DFT results

Mo3NP (Cmcm) by BLYP => density of states within about 0.2 eV of the Fermi level 0.769 states/eV per atom
Mo2Co3Si4 (No. 44) by mBEEF (remark: doubtful: it includes the strain energy of another functional's geometry) => formation energy -0.27 eV/atom
La2Ni2SnSiP2 (P4mm) by PBEsol => density of states within about 0.2 eV of the Fermi level 0.613 states/eV per atom, shear modulus (Hill average) 35.96 GPa, Young's modulus (Hill average) 94.52 GPa, elastic constant C11 138.4 GPa, elastic constant C12 72.39 GPa, elastic constant C13 54.61 GPa
CdTiSi2O7 (No. 5), keeping the CdZrSi2O7 lattice by M08-SO => onset of strong absorption (10 per μm) 7.800 eV, reflectance at 589 nm 6.676 %, refractive index at 589 nm 1.697, extinction coefficient at 589 nm 0.000, refractive index at 193 nm 1.915, extinction coefficient at 193 nm 0.000
Ba2SnTe3 (C2/c), at 4.5 GPa by r2SCAN => hole mass (harmonic mean over directions) 0.718 m_e
MgMo5Te8 (F-43m) by r2SCAN => formation energy 0.04 eV/atom
tetragonal Ni3P, +2.4% uniaxial strain parallel to [001] by r2SCAN => mean transverse strain -0.880 %
ErNiGa5 (No. 123) by PBEsol => density 8.264 g/cm³, mean distance to the nearest neighbour 2.584 Å, lattice constant a 4.167 Å, lattice constant c 6.648 Å, mean distance from the Er site to its 14 nearest neighbours 2.976 Å
TiAu2Ga (No. 123) by r2SCAN => lowest optical phonon at the zone centre (negative if imaginary) 47.80 cm⁻¹
Cs2TcF6 (No. 164) by PET-MAD-S 1.6 (machine-learned potential) => formation energy -2.67 eV/atom
Ag12Zn3Sn (No. 123) by PET-OMAD-S (machine-learned potential) => volume 16.5 Å³/atom
rock salt CdO, (001) plane strained biaxially by -0.8% by WC => density of states within about 0.2 eV of the Fermi level 0.206 states/eV per atom, mean Fermi velocity 2.276 10⁵ m/s
Co4LiIn3 (No. 123) by LDA => density of states within about 0.2 eV of the Fermi level 0.999 states/eV per atom, spin polarisation near the Fermi level -46.69 %, largest spin moment on one atom 1.048 μB
Ag2AsOF5 (No. 44) by HSE06 => lattice constant a 6.350 Å, lattice constant b 7.846 Å, lattice constant c 6.478 Å, density 4.133 g/cm³, mean distance to the nearest neighbour 1.856 Å, shortest distance from F to its first shell of neighbours 1.767 Å
Cu4In3Sn3 (No. 156) by LAK => density of states within about 0.2 eV of the Fermi level 0.265 states/eV per atom
Cs4NiO4 (C2/m) by PET-OMat-S (machine-learned potential) (remark: doubtful: it relaxed to a cell whose proportions differ from the given one's by over 8%) => shear modulus (Hill average) 7.35 GPa, Young's modulus (Hill average) 19.40 GPa, Poisson's ratio (Hill average) 0.320, longitudinal speed of sound in a polycrystal 2.445 km/s, transverse speed of sound in a polycrystal 1.257 km/s, elastic Debye temperature 141.5 K
HfZrO2Se2 (Pmm2), at 10 GPa by PBEsol (remark: without LO-TO splitting) => highest zone-center phonon frequency 581 cm-1
Zr3NbMg2C2 (No. 187) by OFR2 (remark: doubtful: it includes the strain energy of another functional's geometry) => formation energy -0.49 eV/atom
CrFe3 (P-6m2) by BLYP => density of states within about 0.2 eV of the Fermi level 1.440 states/eV per atom, mean Fermi velocity 2.575 10⁵ m/s, energy relative to the R-3m structure 134.7 meV/atom
BaInVF6 (No. 156), spiral order, spins rotating in 120° steps by PBEsol => mean distance to the nearest neighbour 2.119 Å
FeCo4In5 (P4/mmm) by SevenNet-l3i5 (machine-learned potential) => formation energy 0.15 eV/atom
full-Heusler ZrCo2Ga (No. 225), (001) plane strained biaxially by +1% by LDA => net magnetic moment 0.18 μB/atom
K2MoOCl5 (No. 107), -2% uniaxial strain parallel to [100] by HSE06 => calculated band gap 2.53 eV
MoSn3S6Se2 (No. 12) by r2SCAN => shortest distance from Sn to its first shell of neighbours 2.593 Å, longest distance from Sn to its first shell of neighbours 2.706 Å
BeMnS2 (I-42d) by SevenNet-0 (machine-learned potential) => formation energy -0.79 eV/atom
VCu3 (No. 123) by PBEsol => formation energy 0.06 eV/atom
TaVSi6C8 (No. 6), +3% uniaxial strain parallel to [100] by TM => net magnetic moment 0.05 μB/atom
Hf3Pd (No. 223) by PBEsol => volume 19.2 Å³/atom
Ca2LaInSi (No. 107), (001) plane strained biaxially by -1.5% by r²SCAN+rVV10 => density of states within about 0.2 eV of the Fermi level 0.917 states/eV per atom
Sc3IrCu2Al3 (P-62m) by MACE-MPA-0 (machine-learned potential) => shear modulus (Hill average) 42.10 GPa, Young's modulus (Hill average) 109.3 GPa, elastic constant C11 131.8 GPa, elastic constant C12 55.34 GPa, elastic constant C13 77.25 GPa, elastic constant C33 134.5 GPa
Nb3VAs4Te4 (No. 5), at 2 GPa by r2SCAN => density of states within about 0.4 eV of the Fermi level 0.464 states/eV per atom, spin polarisation near the Fermi level 27.95 %, largest spin moment on one atom 1.987 μB
Sb2Ga2Se3Te3 (P2/m), +1.8% shear strain between [010] and [100] by HSE06+D3(BJ) => calculated band gap 0.00 eV